| compound | system | theory | remark | average length of the stretching bonds [Å] |
|---|---|---|---|---|
| bare Si(001) slab with the (2×1) reconstruction | band of the Si-C stretch of CH3 bonded to Si (mixed with the wag of SiH2 bonded to C and Si; one mode per cell) at the reacting site after the step SiH3CH3(g) → SiH2CH3* + H* (at the two atoms of one dimer (bare Si and bare Si)), supercell cross-section 2.4 nm² | rev-vdW-DF2 | the product may have lower forms | 1.882 |
| otherwise H-covered Ge(110) | band of the antisymmetric Si-H stretch of SiH3 bonded to Si (one mode per cell) at the reacting site after the step Si2H6(g) → Si2H5* + H* (at two bonded surface atoms (bare Ge and bare Ge)), 1.4 nm² cell | PBEsol | the product may have lower forms | 1.498 |